DFT results

Crystal, Symmetry, Theory, Bare plasma frequency ωpl [eV], Root-mean-square Fermi velocity [×10⁵ m/s], ρ0λ product [×10⁻¹⁶ Ω m²], "ħω_p,min [eV]", Highest plasma frequency ωp in any direction [eV], Resistivity × MFP along the best axis [×10⁻¹⁶ Ω m²]
CoFeS₄, P2₁/c, r²SCAN, 1.14, 1.55, 69.2, 0.86, 1.47, 44.4